## wurtzite MgTe, uniaxial [112̄0] strain of -1%
DFT (LDA) results
remark: without LO-TO splitting
highest Γ-point phonon frequency: 270 cm^-1

## In3 S2 Se2 [C2/m, #12], -4.5% biaxial strain parallel to (001)
PET-OMat-S (machine-learned potential) results
remark: without LO-TO splitting
highest Γ-point phonon frequency: 249 cm^-1